| formula | symmetry | case | functional | remark | result |
|---|---|---|---|---|---|
| AgEuTeF | P4/nmm | - | HSE06 | - | theoretical energy gap 1.90 eV |
| Al3CoTi2 | Cmmm | - | MACE-MPA-0 (machine-learned potential) | - | B_0 137 GPa |
| HgGe2O5 | P-1 | - | BLYP+D3(BJ) | - | theoretical energy gap 1.08 eV |
| Lu2CS | R-3m | - | PBEsol | - | density of states within about 0.2 eV of the Fermi energy 0.086 states/eV per atom |
| ZnBa2SO6 | R-3m | - | HSE06 | - | theoretical energy gap 3.57 eV |
| MgCoIrSn | F-43m | +3% biaxial strain in the (110) plane | revTPSS | - | density of states within about 0.2 eV of the Fermi energy 0.426 states/eV per atom; mean Fermi speed 5.192 10⁵ m/s; electron spin polarization in an energy window around E_F 34.56 %; maximum atom-resolved spin moment 0.739 μ_B |
| ZnMg5Se3Te3 | P3m1 | - | PBEsol | - | reciprocal of the direction-averaged inverse hole effective mass 0.370 mₑ |
| AlIn4P3Sb2 | Imm2 | - | PET-MAD-S 1.6 (machine-learned potential) | - | B_0 57 GPa |
| Fe2Sb3 | R-3c | - | PBEsol+DMFT | - | long-time d-shell moment in the paramagnet (maximum over sites) 0.432 μ_B; instantaneous d-shell moment (maximum over sites) 1.743 μ_B; m*/m_band 1.509 |
| Ga8B4AsPSb10 | Cm | - | PET-OMAD-S (machine-learned potential) | - | B_0 64 GPa |
| Bi2In7 | P-31m | - | PBEsol | - | mean atomic volume 26.8 A^3/atom |
| ordered WGe0.75Si1.25 | Cm | - | LDA | doubtful: it includes the strain energy of another functional's geometry | E_f -0.26 eV per atom |
| VZrHfTe6 | R3 | - | rVV10 | - | density of states within about 0.2 eV of the Fermi energy 0.539 states/eV per atom; electron spin polarization in an energy window around E_F 65.16 %; maximum atom-resolved spin moment 1.725 μ_B |
| SnMnAg2S4 | I-4 | - | r²SCAN | - | magnetic moment per atom 0.00 Bohr magnetons per atom |
| AlIn6Sb3As4 | R3m | - | MACE-MPA-0 (machine-learned potential) | - | elastic stiffness coefficient c44 27.35 GPa; Poisson's ratio (Voigt–Reuss–Hill average) 0.329; v_L (polycrystal) 3.464 km/s; S-wave velocity of the polycrystalline material 1.750 km/s; Debye temperature Θ_D from the average sound velocity 199.7 K |
| Mg4Cd2Se3S3 | P1 | - | M06-SX | - | theoretical energy gap 3.23 eV |
| SrSc2S4 | I422 | on the lattice of SrAl2S4 | PBEsol | - | reciprocal of the direction-averaged inverse hole effective mass 1.848 mₑ; elastic stiffness coefficient c11 71.23 GPa; elastic stiffness coefficient c12 13.02 GPa; elastic stiffness coefficient c13 35.60 GPa; elastic stiffness coefficient c33 158.2 GPa |
| Li2GeO3 | Imm2 | - | PBEsol | - | reciprocal of the direction-averaged inverse hole effective mass 2.156 mₑ |
| BiO2 | I41/amd | - | r²SCAN | - | density of states within about 0.2 eV of the Fermi energy 0.240 states/eV per atom; arithmetic mean of the Voigt and Reuss shear moduli 18.24 GPa; aggregate Young's modulus Y (VRH) 51.95 GPa; relative total energy (C2/c phase taken as zero) 116.2 meV/atom; Poisson's ratio (Voigt–Reuss–Hill average) 0.424 |
| Ga4Nb3Ti | Pmm2 | +2% (001) biaxial strain | r²SCAN | - | length of lattice vector a 3.599 angstrom; unit cell dimension b 3.821 angstrom; c-axis length 9.794 angstrom; theoretical density 7.465 g/cc; average nearest-neighbor distance 2.558 angstrom; min. Nb–1NN distance 2.630 angstrom |
| ZnGa3 | P4/mmm | +1.5% uniaxial strain along [110] | PBEsol | - | density of states within about 0.2 eV of the Fermi energy 0.398 states/eV per atom; mean Fermi speed 11.91 10⁵ m/s; tension-positive uniaxial stress 1.107 GPa |
| IrFePt6 | P-3m1 | - | r²SCAN | - | magnetic moment per atom 0.79 Bohr magnetons per atom |
| PtPdRh6 | Cmmm | - | PBEsol | - | Debye temperature Θ_D from the average sound velocity 452.9 K |
| Sc2SeO5 | Aem2 | - | r2SCAN+D3(BJ) | doubtful | reciprocal of the direction-averaged inverse hole effective mass 2.462 mₑ |